First-principles data

At the DFT-r2SCAN level, a dilute solid solution of copper in rhombohedral TiTaC2 [R-3m, No. 166] shows a copper heat of solution of 2.51 eV, a heat of solution of copper at its solubility limit of 2.51 eV, a ΔV_rel(Cu) of 8.1 Å3 and a heat of solution at saturation minus that from the element of 0.00 eV. According to DFT-r2SCAN, a dilute solid solution of copper in orthorhombic ReOs2Ir [Cmcm, No. 63] has a copper heat of solution of 1.08 eV, a heat of solution of copper at its solubility limit of 1.08 eV, a ΔV_rel(Cu) of -1.4 Å3 and a heat of solution at saturation minus that from the element of 0.00 eV. According to DFT-r2SCAN, a dilute solid solution of copper in tetragonal Ti4VC5 [I4/m, No. 87] has a copper heat of solution of 2.81 eV, a heat of solution of copper at its solubility limit of 2.81 eV, a ΔV_rel(Cu) of 9.5 Å3 and a heat of solution at saturation minus that from the element of 0.00 eV. At the DFT-PBEsol level, a dilute solid solution of copper in monoclinic HfZr4N [C2/c, No. 15] shows a copper heat of solution of 1.46 eV, a heat of solution of copper at its solubility limit of 2.00 eV, a ΔV_rel(Cu) of -8.4 Å3 and a heat of solution at saturation minus that from the element of 0.53 eV. At the DFT-r2SCAN level, a dilute Cu solute in ScTi5N4 [Pmmm] shows a copper heat of solution of 2.79 eV, a heat of solution of copper at its solubility limit of 2.86 eV, a ΔV_rel(Cu) of -0.5 Å3 and a heat of solution at saturation minus that from the element of 0.07 eV. At the DFT-r2SCAN level, a dilute solid solution of copper in orthorhombic FeCo2B3 [Pnma, No. 62] shows a copper heat of solution of 0.27 eV, a heat of solution of copper at its solubility limit of 0.27 eV, a ΔV_rel(Cu) of 0.5 Å3 and a heat of solution at saturation minus that from the element of 0.00 eV. At the DFT-r2SCAN level, a dilute solid solution of copper in trigonal ScHfW3C5 [P3m1, No. 156] shows a copper heat of solution of 3.00 eV, a heat of solution of copper at its solubility limit of 3.00 eV, a ΔV_rel(Cu) of 10.1 Å3 and a heat of solution at saturation minus that from the element of 0.00 eV. At the DFT-r2SCAN level, a dilute solid solution of copper in triclinic TiTaC [P-1, No. 2] shows a copper heat of solution of 2.55 eV, a heat of solution of copper at its solubility limit of 2.73 eV, a ΔV_rel(Cu) of 7.5 Å3 and a heat of solution at saturation minus that from the element of 0.18 eV. According to DFT-r2SCAN, a dilute solid solution of copper in rhombohedral MgTi4C3N2 [R-3m, No. 166] has a copper heat of solution of 3.23 eV, a heat of solution of copper at its solubility limit of 3.34 eV, a ΔV_rel(Cu) of 9.9 Å3 and a heat of solution at saturation minus that from the element of 0.11 eV. According to DFT-r2SCAN, a dilute solid solution of copper in hexagonal RbNa2 [P6_3/mmc, No. 194] has a copper heat of solution of 1.49 eV, a heat of solution of copper at its solubility limit of 1.49 eV, a ΔV_rel(Cu) of -60.8 Å3 and a heat of solution at saturation minus that from the element of 0.00 eV. At the DFT-r2SCAN level, a dilute solid solution of copper in hexagonal Nb5Si3B [P6_3/mcm, No. 193] shows a copper heat of solution of 0.68 eV, a heat of solution of copper at its solubility limit of 0.93 eV, a ΔV_rel(Cu) of -4.4 Å3 and a heat of solution at saturation minus that from the element of 0.25 eV. According to DFT-r2SCAN, a dilute solid solution of copper in hexagonal TiMoC2 [P6_3/mmc, No. 194] has a copper heat of solution of 3.59 eV, a heat of solution of copper at its solubility limit of 3.59 eV, a ΔV_rel(Cu) of -0.4 Å3 and a heat of solution at saturation minus that from the element of 0.00 eV. According to DFT-r2SCAN, a dilute solid solution of copper in orthorhombic Ti7V2B6C5 [Cmmm, No. 65] has a copper heat of solution of 1.16 eV, a heat of solution of copper at its solubility limit of 1.16 eV, a ΔV_rel(Cu) of -0.1 Å3 and a heat of solution at saturation minus that from the element of 0.00 eV. At the DFT-r2SCAN level, a dilute solid solution of copper in orthorhombic WFeSi [Pnma, No. 62] shows a copper heat of solution of 0.44 eV, a heat of solution of copper at its solubility limit of 0.44 eV, a ΔV_rel(Cu) of 0.7 Å3 and a heat of solution at saturation minus that from the element of 0.00 eV. At the DFT-r2SCAN level, a dilute solid solution of copper in orthorhombic Hf2NbWC4 [Pmmn, No. 59] shows a copper heat of solution of 2.54 eV, a heat of solution of copper at its solubility limit of 2.54 eV, a ΔV_rel(Cu) of 9.5 Å3 and a heat of solution at saturation minus that from the element of 0.00 eV. According to DFT-r2SCAN, a dilute solid solution of copper in monoclinic ZrTa2C3 [C2/c, No. 15] has a copper heat of solution of 2.82 eV, a heat of solution of copper at its solubility limit of 2.82 eV, a ΔV_rel(Cu) of 8.6 Å3 and a heat of solution at saturation minus that from the element of 0.00 eV.